Calculated properties

[MS0] Cu3AgBr4 (P-43m): calculated band gap = 0.8 eV
[MACE-MPA-0 (machine-learned potential)] Mg2CdZnO4 (R3m) (remark: without LO-TO splitting): top optical phonon = 542 cm-1
[mBEEF] Ca3Ag2Ga (P4/mmm): density of states within about 0.2 eV of the Fermi level = 0.578 states/eV per atom
[HISS] TiNiGe (Pnma), -1.5% biaxial strain in the (001) plane (remark: doubtful: the cell isn't fully relaxed): calculated band gap = 0.0 eV
[r²SCAN+SOC] HfNb2Mn3 (P4/mmm): calculated band gap = 0.0 eV
[r²SCAN-L] stannite Cu2ZnGeS4 (I-42m): calculated band gap = 0.6 eV; vs expt.: band gap 2.25 eV (stannite, 300 K, direct)
[r²SCAN] BaY2Ag3 (P4/mmm): resistivity times mean free path, ρλ (along c) = 34.32 10⁻¹⁶ Ω m²
[r²SCAN+SOC] Au2CuSbSe4 (I-42m), at 1 GPa: density of states within about 0.2 eV of the Fermi level = 0.421 states/eV per atom
[r²SCAN] Co3MoN4 (Pmn2_1) (remark: without LO-TO splitting): top optical phonon = 680 cm-1
[r²SCAN] Sr4PBiO (I4mm): density = 4.890 g/cm³, mean distance to the nearest neighbour = 2.757 Å, lattice constant a = 4.885 Å, lattice constant c = 17.26 Å, mean distance from the P site to its 9 nearest neighbours = 3.339 Å
[SevenNet-l3i5 (machine-learned potential)] AlBPSb (P3m1): volume = 20 Å³/atom
[MACE-MPA-0 (machine-learned potential)] Li5Ag (P-62m): lowest optical phonon at the zone centre (negative if imaginary) = 117.1 cm⁻¹
[TASK] FeRh2In (P4/mmm): net moment = 1.2 μB/atom
[HSE06] Ba2LaZrO6 (C2/m): lowest optical phonon at the zone centre (negative if imaginary) = 62.68 cm⁻¹
[r²SCAN] MgCd4ZnTe6 (P3m1): hole mass (harmonic mean over directions) = 0.290 m_e
[HISS] MgCu2GeTe2Se2 (Fmm2): calculated band gap = 1.3 eV
[r²SCAN+SOC] Zn3GeN (Pm-3m): volume = 14 Å³/atom
[LDA] TiVN (P4/mmm): volume = 11 Å³/atom
[HISS] CaZnMg2O4 (Pmm2): calculated band gap = 5.3 eV
[r²SCAN+D3(BJ)-ATM] Cd3HgSe2STe (Cm): hole mass (harmonic mean over directions) = 0.189 m_e, energy of mixing from Cd3HgSe3Te and Cd3HgS3Te in the Cm structure = 0.455 meV/atom
[HSE06] Mg2Y2Cu2AsP3 (Cm): volume = 19 Å³/atom
[GGA-PBEsol] B3N2P (I-4m2), at 10 GPa: volume = 7 Å³/atom
[GGA-PBEsol] Y2CS (R3m) (remark: doubtful: the gap is so narrow that the bands may be inverted): mean electron mass = 0.16 m_e
[PET-OMat-S (machine-learned potential)] Ti3Pt3SnSi2 (Imm2): shear modulus (Hill average) = 66.76 GPa, Young's modulus (Hill average) = 174.8 GPa, Poisson's ratio (Hill average) = 0.309, longitudinal speed of sound in a polycrystal = 5.120 km/s, transverse speed of sound in a polycrystal = 2.690 km/s, elastic Debye temperature = 341.3 K